First-principles data

According to EAM (force field), monoclinic Fe-Pt-Pd compound Fe5Pt5Pd2 [#12] has a min. optical phonon freq. at Γ (imag. as negative) of 52.10 1/cm.
At the MACE-MPA-0 (machine-learned potential) level, SrLa4Te5 [I4/mmm] shows a min. optical phonon freq. at Γ (imag. as negative) of 25.49 1/cm.
According to DFT (PBEsol), tetragonal hafnium niobium carbide Hf4NbC5 [#87] has a min. optical phonon freq. at Γ (imag. as negative) of 161.6 1/cm.
According to PET-MAD-S 1.6 (machine-learned potential), rhombohedral calcium scandium selenide CaScSe2 [#166] has a min. optical phonon freq. at Γ (imag. as negative) of 144.8 1/cm.